crystal  symmetry  system  functional  remark  result
amorphous InZnO_x (In/Zn = 2/1)  -  In atom (bonded to 5 O; 2.66 Å from the defect) at interstitial H (charge +1; as a hydroxyl; nearest metals In at 2.6 Å, Zn at 2.6 Å, In at 2.7 Å, In at 2.7 Å and In at 3.0 Å)  DFT (r2SCAN)  not checked against measurements; a learned potential made the glass; includes a lasting rearrangement of the glass; without the cell's charged background, about 0.2 eV higher per unit of positive charge; with the core hole its sign may differ  initial-state In 1s core-level shift (CLS) from the mean In binding energy in the defect-free film 0.17 eV; initial-state In 1s core-level shift (CLS) from the same atom's binding energy in the pristine structure -0.20 eV
amorphous InZnO_x (In/Zn = 5/1)  -  O atom (bonded to 4 In; 2.46 Å from the defect) at an O vacancy holding one H (charge +1; as H on metal; the missing O was bonded to 4 In; nearest metals In at 2.0 Å, In at 2.4 Å, In at 2.4 Å, In at 2.9 Å and In at 3.4 Å)  HSE06 on r2SCAN geometries  such values missed their lab check; a learned potential made the glass; the sign means little, as η is near 1  electric quadrupole coupling constant C_Q of the O-17 nucleus -1.92 MHz
elementary step HCl* → Cl* + H* on the (111) surface of NiSi terminated by both Ni and Si, pre-covered with 6.9 Cl per nm²  -  slab area 1.16 × 10⁻¹⁴ cm² per cell  harmonic transition-state theory on rev-vdW-DF2  this method missed its lab check on clean surfaces' barriers  log10 of the forward rate constant in s⁻¹ at 200 °C 6.3; log10 of the forward rate constant in s⁻¹ at 300 °C 7.3; log10 of the forward rate constant in s⁻¹ at 400 °C 8.0; log10(s_r) at 300 °C, with s_r the reactive sticking coefficient without blocking by the layer -4.8
AlN  -  aluminum-site beryllium complexed with aluminum-site magnesium, charge -1, spin 1/2, about Cs symmetry, nucleus: Al with 4 N at 1.87 to 1.92 Å, 2.79 Å from the atom with the most spin  hybrid DFT (HSE06)  -  Voronoi atomic spin population ρ -0.005 electrons; p contribution to the site's PAW-sphere spin magnetisation -0.002 electrons; d contribution to the site's PAW-sphere spin magnetisation -0.001 electrons
the reaction CpH* → (Cp)* + H* on Mo/Si-terminated tetragonal MoSi2(110)  -  -  RPBE//rev-vdW-DF2  not checked against measurements  ΔE_rxn (species adsorbed separately) 0.49 eV
amorphous In-Zn oxide (In:Zn = 1:5)  -  O atom (bonded to 4 Zn; 2.59 Å from the defect) at an O vacancy holding two H (charge 0; as two H on metals; the missing O was bonded to 4 Zn; nearest metals Zn at 1.7 Å, Zn at 2.0 Å, Zn at 2.1 Å, Zn at 2.6 Å and In at 3.1 Å)  LAK on r2SCAN geometries  such values missed their lab check; a learned potential made the glass  electric quadrupole coupling constant C_Q of the O-17 nucleus 0.92 MHz
an extra H atom in amorphous W64B20N16  -  mean over cells, without zero-point energy  RPBE on rescaled r2SCAN geometries  not checked against measurements; for H in metallic glasses such barriers are mostly above the measured ones; a learned potential made the glass  permeation activation energy (per atom, referenced to gas-phase H2) 0.95 eV; activation energy for diffusion 0.87 eV
•Ga≡As3 defect near the HfO2/GaAs(110) interface  -  1.0 Å into the GaAs from interface 2, the lower (110) face of GaAs against HfO2, total charge 0, reaction: Ga• + H2O → Ga-OH + H  r2SCAN + harmonic transition-state theory  one path at one site in one model; the released atom ends up bonded, not free; the reactants have a lower arrangement; only H's modes are counted; no tunnelling; not checked against measurements  factor by which the forward reaction is faster with hydrogen than with deuterium at 125 °C 5.5; factor by which the forward reaction is faster with hydrogen than with deuterium at 400 °C 2.8
InP  -  indium-site arsenic, charge +1, spin 1/2, about Td symmetry, nucleus: In with 4 P at 2.55 to 2.61 Å, 2.61 Å from the atom with the most spin, mean of 12 alike  PBEsol on HSE06 geometries  -  Voronoi atomic spin population ρ 0.007 electrons
amorphous TiB2 with one Ti atom replaced by Hf  -  average over sites  PBEsol on r2SCAN geometries  not checked against measurements; a learned potential made the glass; sites were chosen for an easy hop of the host's atom  binding energy of the solute–V_Ti pair at neighbouring sites (positive = bound) 0.13 eV; ΔE‡ for the hop into a neighboring Ti vacancy 1.70 eV; relative activation energy for vacancy hopping vs Ti (barrier difference less binding) -0.16 eV
the reaction Ir(hfac)(CO)2* → Ir(hfac)(CO)* + CO* on Ir(111) precovered with 11.2 Al per nm²  -  1.61 nm² cell, hfac: hexafluoroacetylacetonate  r2SCAN+rVV10//rev-vdW-DF2  the same calculation in rev-vdW-DF2 missed its lab check on clean surfaces' barriers; the surface itself rearranges; it may split as it lands; the search may have missed a lower arrangement of the layer  activation barrier relative to the adsorbed reactant 0.95 eV
Al3Sc  Pm-3m  bromine interstitial, host Al forced off its site and replaced there by Br, exposed to 1 bar HBr + 1 bar H2, compound formation suppressed  PBEsol on rescaled r2SCAN geometries  not checked against measurements  base-10 logarithm of the solid solubility of bromine at 100 °C in atoms per matrix atom -66.8; base-10 logarithm of the solid solubility of bromine at 400 °C in atoms per matrix atom -38.9; base-10 logarithm of the solid solubility of bromine at 800 °C in atoms per matrix atom -25.9
Cl on O's site in amorphous Ga-Zn oxide (Ga:Zn = 5:1)  -  at an O site originally bonded to Ga at 1.79 Å, Ga at 1.88 Å, Ga at 1.91 Å, Fermi level at the conduction band minimum, against ½Cl2 and ½O2  DFT (r2SCAN)  a learned potential made the glass; not checked against measurements; one site in one model; the ion has left its site, so it's more like an interstitial near a neutral vacancy  ΔE_f (charge -1) 2.16 eV
oxidation by H2O2 in the presence of F⁻ in water of the Si-C bond of SiF3-CH2SiH3, a molecular model of SiC or SiCO  -  nonconcerted oxidation, 3 additional explicit H₂O, 1 M preformed etchant complex  PBE0-D3(BJ)/SMD//B3LYP-D4  this method missed its lab check; in ωB97M-V/SMD it lies below a neighboring minimum, so is no barrier from that side  TS2 free energy at 25 °C referenced to infinitely separated reactants (Si-O bond forming, 2 H transfers) 50.1 kJ mol⁻¹
S at the Σ13 (31-40)[0001] symmetric tilt grain boundary in hcp Ru  -  segregation site: most compressed Ru, boundary area per solute atom = 0.83 nm²  DFT (r2SCAN)  this method missed its lab check  segregation energy from substitutional solution in bulk ruthenium (negative when the solute is bound) -1.94 eV
Cl dopant at the O site of amorphous Ga-Zn-O with cation ratio Ga:Zn = 2:1  -  O site with Ga, Zn, Zn, Ga neighbours at 1.94, 1.97, 1.98, 2.13 Å in the undoped host, at E_F = CBM, vs ½Cl2 and ½O2  DD-PBE0  a learned potential made the glass; not checked against measurements; one site in one model  ΔE_f (charge +1) 2.82 eV; ΔE_f (charge -1) 2.20 eV
GaN  -  gallium-site magnesium complexed with gallium-site manganese, ground-state structure at each charge state q  DD-r2SCAN  not checked against measurements  lowest principal value of the elastic dipole tensor for q = +1, E_F = E_VBM (positive = expansive) -1.0 eV; intermediate principal component of the defect elastic dipole in charge state +1, Fermi energy at the valence-band maximum, positive for a defect that expands the host 3.5 eV; largest principal value of the elastic dipole tensor in charge state +1 with the Fermi level at the VBM (positive for lattice expansion) 3.7 eV
monoclinic ZrO2(-111) hydroxylated to 4.5 bridged OH groups/nm²  -  N atom (bonded to N and O) of intact adsorbed N2O, surface coverage 0.75 nm⁻²  r2SCAN+rVV10  -  bonded N–N distance 1.12 Å; r(N-O) 1.19 Å; z coordinate relative to the highest non-hydrogen atom of the slab without adsorbate 1.5 Å
HfZrO4  Pc  Al on Hf's site next to W on Hf's site, polar orthorhombic phase, Hf and Zr in alternate (001) planes, charge +1, atom: Al with 6 O at 1.89 to 2.14 Å, part of the defect  DFT (r2SCAN)  -  ground-state Bader charge of Al 2.52 e
alpha-quartz SiO2  P3221  Sn on Si's site next to interstitial Cu, charge 0, spin 1/2, about C1 symmetry, nucleus: O with 1 Si at 1.60 Å and 1 Sn at 1.96 Å, 1.96 Å from the atom with the most spin  r2SCAN on HSE06 geometries  this charge is never the stable one; in a test radical the isotropic part was over 25% off the all-electron value  isotropic ¹⁷O HFCC -74.1 MHz; ¹⁷O anisotropic hfi parameter (A∥ − a)/2 -17.0 MHz
acid hydrolysis of the Ge–O bond in Ge(OH)3-OSiH3 (a cluster model of SiGe oxide) with aqueous H3O⁺  -  no further explicit waters, etchant at 1 mol/L, associative path  DLPNO-CCSD(T)/CBS//B3LYP-D4 plus ωB97M-V/SMD solvation  this method missed its lab check; the change with temperature is unreliable; with so few waters the barrier may be far off  log10 of the Eyring rate constant per bond (s⁻¹) at 80 °C and 1 M etchant 2.9; log10 of the Eyring rate constant per bond (s⁻¹) at 160 °C and 1 M etchant 3.5
fluorinated wurtzite ZnO(10-10) with 11.9 F per nm²  -  O atom (bonded to Mo, and to Zn of the surface; one of 2 alike) of intact adsorbed MoO2Cl2, surface coverage 0.75 nm⁻²  HSE06 ΔSCF on r2SCAN+rVV10 geometries  not checked against measurements; the surface is metastable, as it has a lower form; partly dissociated, with a bond stretched by over 18%; at best metastable, as a reacted form is lower; a bond of the surface opens  O 1s binding energy shift relative to O bonded to Mo in gas-phase MoO2Cl2 -0.68 eV
A-type La2O3  -  oxygen-site carbon, total spin moment of 1 μB in the +5 charge state and 0 μB in the +4 charge state, with a metastable structure in the +4 charge state  HISS  one charge is never the lowest (negative U); an unsure charge correction; such values missed their lab check  E_rel (q = +5, from the q = +4 geometry) 1.77 eV; Huang–Rhys factor on the q = +5 potential energy surface, starting from the q = +4 structure 44; ħω_eff, charge state q = +5, along the +5/+4 configuration coordinate 38 meV; E_rel (q = +4, from the q = +5 geometry) 1.58 eV; Huang–Rhys factor on the q = +4 potential energy surface, starting from the q = +5 structure 37; ħω_eff, charge state q = +4, along the +5/+4 configuration coordinate 40 meV
HfO2  Pca21  hafnium-site strontium complexed with hafnium-site yttrium, charge 0, spin 1/2, about C1 symmetry, nucleus: Sr with 8 O at 2.33 to 2.86 Å, part of the defect, 2.47 Å from the atom with the most spin  DD-PBE0 on HSE06 geometries  a lower, rearranged state exists; the electron may be partly the host's own  electric quadrupole coupling constant of strontium-87 -87.3 MHz; Voronoi atomic spin population ρ 0.000 electrons